Simulation summary

crystal, case, method, remark, net Mo growth per cycle at 300 °C [atoms/nm²]
"thermal ALD of molybdenum by successive exposures of Mo(321) to cyclopentadienylmolybdenum dicarbonyl nitrosyl, O₂ and H₂", "doses: 10 Pa for 2 s then 100 Pa for 10 s then 100 Pa for 10 s, with 5 s purges", a mean-field microkinetic model on optB88-vdW//rev-vdW-DF2 (worse than guessing on published processes), "this model missed its lab check; every site acts as a step edge in the model; the model has no sink for the precursor's carbon, so any that stays limits growth; saturation is unsure, as dense layers rebuild the surface; self-limited growth, with solid MoO2 favoured", 4.8